Calculated properties

Task: estimate the r²SCAN result for Zn₄Cu₄Sr₃ (Immm).
Answer: ξ_0 (clean limit, r2SCAN) 1627 nm, λ_L (clean limit, r2SCAN) 49 nm, λ × mean-squared phonon energy 66.6 meV² and logarithmic average phonon frequency ω_log in r2SCAN 9.0 meV

Q: What does r²SCAN give for Ti5VC5 (C2/m)?
A: The ξ_0 (clean limit, r2SCAN) is 911 nm, the λ_L (clean limit, r2SCAN) is 71 nm, the r2SCAN product λ⟨ω²⟩ of EPC constant and mean square phonon frequency is 974 meV² and the logarithmic average phonon frequency ω_log in r2SCAN is 40.4 meV.

Q: What does r²SCAN give for L12 AlZr₃?
A: The ξ_0 (clean limit, r2SCAN) is 554 nm, the λ_L (clean limit, r2SCAN) is 63 nm, the λ × mean-squared phonon energy is 147.4 meV² and the logarithmic average phonon frequency ω_log in r2SCAN is 16.6 meV.

Q: What does r²SCAN give for Pt₄Pr₃ (R3̄)?
A: The ξ_0 (clean limit, r2SCAN) is 3115 nm, the λ_L (clean limit, r2SCAN) is 86 nm, the λ × mean-squared phonon energy is 38 meV² and the logarithmic average phonon frequency ω_log in r2SCAN is 8.1 meV.

Task: estimate the r²SCAN result for Y₂SbSe (Pmmn).
Answer: ξ_0 (clean limit, r2SCAN) 3671 nm, λ_L (clean limit, r2SCAN) 54 nm, r2SCAN product λ⟨ω²⟩ of EPC constant and mean square phonon frequency 85 meV² and logarithmic average phonon frequency ω_log in r2SCAN 13.2 meV

Task: estimate the r²SCAN result for Sn₅CaSr₂ (Cmcm).
Answer: ξ_0 (clean limit, r2SCAN) 829 nm, λ_L (clean limit, r2SCAN) 85 nm, λ × mean-squared phonon energy 58.2 meV² and logarithmic average phonon frequency ω_log in r2SCAN 9.3 meV